DFT results

At the PBE+D3(BJ) level, In2TeSe (Cm) (-3.6% biaxial strain in the (001) plane) (remark: doubtful) shows a hole effective mass mh* harmonically averaged over directions of 0.290 m_e and a strain-induced change in total energy of 18.68 meV atom⁻¹.
At the PBE+D3(BJ) level, CuKH2O2 (C2) (at 5 GPa) (remark: doubtful) shows a hole effective mass mh* harmonically averaged over directions of 3.604 m_e.
According to r²SCAN+D3(BJ), Mo3WS4Se4 (P3m1) ((0001) biaxial strain, ε∥ = +2%, ε⊥ = 0) (remark: doubtful: the gap is so narrow that the bands may be inverted) has a hole effective mass mh* harmonically averaged over directions of 0.844 m_e.
At the PBE level, InScYN3 (P3m1) (+1.2% shear, axes [11-20] and [0001]) (remark: doubtful) shows a hole effective mass mh* harmonically averaged over directions of 0.536 m_e.
At the PBE+D3 level, ZnMgSi2N4 (P21) (remark: doubtful) shows a hole effective mass mh* harmonically averaged over directions of 1.273 m_e.
At the r2SCAN level, La2Ti2O7 (Cmc21) (+2.4% shear strain between [010] and [100]) (remark: doubtful) shows a hole effective mass mh* harmonically averaged over directions of 3.534 m_e.
At the WC level, Ga3SbN4 (Cm) (in the unit cell of Ga3AlN4) shows a hole effective mass mh* harmonically averaged over directions of 0.941 m_e.
At the r2SCAN level, Sn3ZrSe8 (P-3m1) ((0001) biaxial strain, ε∥ = +1.5%, ε⊥ = 0) shows a hole effective mass mh* harmonically averaged over directions of 0.533 m_e.
At the PBEsol level, AlIn2Sb3 (Imm2) (remark: doubtful: the gap is so narrow that the bands may be inverted) shows a hole effective mass mh* harmonically averaged over directions of 0.042 m_e.
According to WC, Y2InGaO6 (R3) (remark: doubtful) has a hole effective mass mh* harmonically averaged over directions of 2.518 m_e.
At the optB88-vdW level, NbScBa2O6 (P4/mmm) (remark: doubtful) shows a hole effective mass mh* harmonically averaged over directions of 1.681 m_e.
According to GLLB-SC, silver plumbite (C2/c) (-1.5% (001) biaxial strain) (remark: doubtful) has a hole effective mass mh* harmonically averaged over directions of 1.207 m_e.
According to r2SCAN, TaLa2SbO8 (Cm) (+2% (010) biaxial strain) (remark: doubtful) has a hole effective mass mh* harmonically averaged over directions of 2.307 m_e.
At the rSCAN level, B1 silver chloride (ε = +1.5% along [110], all other strain components zero) (remark: doubtful) shows a hole effective mass mh* harmonically averaged over directions of 0.690 m_e.
At the TASK level, GeSc2Se2Te2 (I-4m2) shows a hole effective mass mh* harmonically averaged over directions of 0.188 m_e.
According to PBE, AlInSc2N4 (P2/m) (+2.25% uniaxial deformation along [001]) (remark: doubtful) has a hole effective mass mh* harmonically averaged over directions of 0.706 m_e.
According to LAK, FeGa3 (P42/mnm) (-1.2% biaxial strain in the (001) plane) has a hole effective mass mh* harmonically averaged over directions of 2.079 m_e.
At the LDA (VWN) level, MgSrCl4 (R-3m) (remark: doubtful) shows a hole effective mass mh* harmonically averaged over directions of 1.480 m_e.
At the PBEsol level, CaIn2Se4 (I-42m) shows a hole effective mass mh* harmonically averaged over directions of 1.466 m_e.
At the GLLB-SC level, VNb2TaO10 (Pm) shows a hole effective mass mh* harmonically averaged over directions of 2.816 m_e.
According to PBE+D3(BJ), Al4Se3S (P3m1) has a hole effective mass mh* harmonically averaged over directions of 0.456 m_e, a Voigt–Reuss–Hill shear modulus of 19.08 GPa, a VRH Young's modulus of 47.64 GPa, a stiffness matrix element C11 of 96.97 GPa and a stiffness matrix element C12 of 26.35 GPa.
At the PBEsol level, 6H-zinc selenide (P63mc) (+1.5% uniaxial deformation along [1-100]) shows a hole effective mass mh* harmonically averaged over directions of 0.240 m_e, a strain-induced change in total energy of 1.072 meV atom⁻¹ and a uniaxial stress σ (positive in tension) of 1.192 GPa. Experiment gives unstrained ZnSe (F-43m) a hole mass of 0.6 m_e (density-of-states).
At the r²SCAN+D3(BJ) level, AgKGeS3 (P21) (remark: doubtful) shows a hole effective mass mh* harmonically averaged over directions of 2.032 m_e.
According to PBEsol, Hf2SiN4 (Cc) has a hole effective mass mh* harmonically averaged over directions of 2.070 m_e.
According to PBE, zinc silicon nitride (P3m1) has a hole effective mass mh* harmonically averaged over directions of 0.654 m_e.
At the PBE level, GaSc4In2N7 (Imm2) shows a hole effective mass mh* harmonically averaged over directions of 0.532 m_e.
At the rVV10 level, MoWTe4 (Pmmn) (+0.75% uniaxial deformation along [001]) shows a hole effective mass mh* harmonically averaged over directions of 1.387 m_e, a strain-induced change in total energy of 0.495 meV atom⁻¹ and a uniaxial stress σ (positive in tension) of 0.790 GPa.
At the GFN1-xTB (tight binding) level, willemite-II silicon nitride (+3% uniaxial deformation along [001]) (remark: doubtful) shows a hole effective mass mh* harmonically averaged over directions of 2.443 m_e.
At the GLLB-SC level, α-quartz silica (remark: doubtful) shows a hole effective mass mh* harmonically averaged over directions of 4.015 m_e.
At the TASK level, gallium arsenide (F-43m) (in the unit cell of GaP) shows a hole effective mass mh* harmonically averaged over directions of 0.187 m_e. When unstrained GaAs (F-43m) is measured, the hole mass is 0.5 m_e (averaged).
At the RPBE level, ilmenite CdSnO3 (R-3) shows a hole effective mass mh* harmonically averaged over directions of 2.643 m_e.
According to PBE+rVV10L, ZnAl2S4 (Fd-3m) (+1.6% uniaxial strain along [110], other dimensions held) has a hole effective mass mh* harmonically averaged over directions of 0.620 m_e.